Computed values

rhombohedral Li$_2$HfCl$_6$ (R-3); r2SCAN+D3(BJ)-ATM; formation energy -2.17 eV/atom
monoclinic BeSb$_2$ (C2/c); PBEsol; formation energy 0.08 eV/atom
orthorhombic Cs$_4$CdHgTe$_4$ (I222); LDA (remark: doubtful: it includes the strain energy of another functional's geometry); energy of mixing from Cs2CdTe2 and Cs2HgTe2 in the Ibam structure 0.691 meV/atom
(100) tetragonal Zr$_6$PdIn surface (I4/mmm), 6.6-Å-thick slab; HSE06; calculated band gap 0.00 eV
wurtzite CdS (P6$_3$mc), Ni$_{Cd}$ center, site fraction 1/18; LDA; net spin moment of the cell 2 μB; largest spin moment on one atom 1.227 μB
Ti3GaN (P4/mbm), (100) surface, 8.5 Å film; r2SCAN+SOC; work function 2.74 eV
Mn3Ga2Al2 (C2/m), (100) surface, 4.0 Å film; HISS; net magnetic moment 1.83 μB/atom
(001) tetragonal K$_2$UO$_4$ surface (I4/mmm), 19.8-Å-thick slab; r²SCAN; ionization energy 4.17 eV
(100) tetragonal NiHfAs$_2$ surface (P4/nmm), 7.6-Å-thick slab; HISS; work function 4.76 eV
(001) layered perovskite Sr$_2$RuO$_4$ surface, 19.0-Å-thick slab; HSE06; density of states within about 0.2 eV of the Fermi level 0.411 states/eV per atom
orthorhombic HfTiV$_2$O$_8$ (Imm2), Va$_{O}^{×}$ center (site 4 of 4), 36-atom supercell; HSE06; net spin moment of the cell 8 μB; largest spin moment on one atom 1.523 μB
huntite-type ErAl$_3$B$_4$O$_{12}$; r²SCAN; largest spin moment on one atom 2.968 μB
B20 PdAl, Co$_{Pd}$ center, site fraction 1/16; r²SCAN; density of states within about 0.4 eV of the Fermi level 0.322 states/eV per atom
A15 Nb$_3$Ir; PBEsol; density of states within about 0.4 eV of the Fermi level 0.760 states/eV per atom
Ti7Co6 (R-3m), (10-11) surface, 12.5 Å film; MEAM (force field); surface energy 2.76 J/m2
MgNb2Ir3 (P4/mmm); PBEsol; lowest optical phonon at the zone centre (negative if imaginary) 75.14 cm⁻¹
hexagonal CaMg$_{14}$Hf (P-6m2); BLYP; density of states within about 0.4 eV of the Fermi level 0.565 states/eV per atom
rhombohedral Hf$_2$Nb$_2$TiC$_5$ (R3m), Ag$_{Ti}$ center, site fraction 1/4; PBEsol; density of states within about 0.4 eV of the Fermi level 0.355 states/eV per atom
(110) tetragonal Ta$_4$Rh$_5$In surface (P4/mmm), 6.1-Å-thick slab; MACE-MPA-0 (machine-learned potential); surface energy 2.05 J/m2
monoclinic In$_2$Ga$_4$PAs$_5$ (Cm), Va$_{As}^{×}$ center (site 3 of 5), 36-atom supercell; r2SCAN+D3(BJ)-ATM (remark: doubtful); net spin moment of the cell 0.333 μB; largest spin moment on one atom 0.041 μB
Na2SrPbCl6 (R3); HSE06; calculated widest gap near the Fermi level 5.352 eV; calculated gap between filled and empty levels 5.352 eV
tetragonal NiC$_4$N$_6$ (P4$_2$/mnm), Ga$_{Ni}$ center, site fraction 1/4; r²SCAN; substitution energy 0.39 eV
MgSc2InN (P4/mmm), C substituting for N, 1 in 8; r²SCAN; lattice constant a 4.460 Å; lattice constant c 4.364 Å; mean distance from the doped site to its 6 nearest neighbours 2.218 Å; change in volume per atom 0.830 %
(10-10) rhombohedral YNi$_2$CuGa$_4$ surface (R-3m), 3.5-Å-thick slab; r²SCAN; calculated band gap 0.00 eV
triclinic Cu$_4$Ge$_2$S$_2$Te$_3$Se (P1); PBEsol; density of states within about 0.4 eV of the Fermi level 0.306 states/eV per atom; energy of mixing from Cu2GeSSe2 and Cu2GeSTe2 in the Imm2 structure 6.509 meV/atom
cubic HfTiMn$_4$ (F-43m), Zr$_{Ti}$ center, site fraction 1/4; r²SCAN (remark: doubtful); density of states within about 0.4 eV of the Fermi level 0.843 states/eV per atom; spin polarisation near the Fermi level 39.88 %; net spin moment of the cell 18.08 μB; largest spin moment on one atom 1.747 μB
triclinic Hg$_2$Zn$_5$S$_6$Se (P1), Va$_{Zn}^{×}$ center (site 3 of 5), 28-atom supercell; PBEsol; calculated widest gap near the Fermi level 0.982 eV; calculated gap between filled and empty levels 0.000 eV
Hf$_4$Fe, (100)-oriented film, thickness ≈ 12 Å; HSE06; calculated band gap 0.00 eV
(11-20) hexagonal Ca$_2$Cu$_2$AsSb surface (P-6m2), 8.6-Å-thick slab; r²SCAN; surface energy 0.95 J/m2
(001) orthorhombic GdMnO$_3$ surface (Pnma), 10.6-Å-thick slab; PBEsol (remark: not the ground state); net magnetic moment 2.19 μB/atom
tetragonal Sr$_2$Pd$_3$CuZn$_4$ (P-4m2), Al$_{Zn}$ center (site 1 of 3), 12.5% Al doping; r²SCAN (remark: doubtful); lattice constant c 10.37 Å
Hf2ZrPd9 (P4/mmm), neutral Zr-on-Hf antisite, 24-atom cell, from the pure elements; PBEsol; formation energy 0.19 eV